Ca2Bi2O2S3 (C2/m), (001) surface, ending in half a plane of S over Bi, from the bulk band edges; DFT (r2SCAN); EA: 3.12 eV
C12H12Cl4Cu2N6(1 1 0) slab (C2/c, No. 15), top layer H, then H (out of CH2), N, H, CH (out of CH2), C and 2 C, from the bulk band edges; r2SCAN+rVV10; EA: 4.16 eV
pyrite-type MgSe2, N-on-Se substitution; r2SCAN with HSE06 band edges (remark: further charges may be stable); FWHM at 300 K of the luminescence from electron capture by a centre of charge 0: 0.41 eV
VAlO3 (C2/c), random alloy; r2SCAN+U; mean abs. μ_spin in V spheres: 1.47 μ_B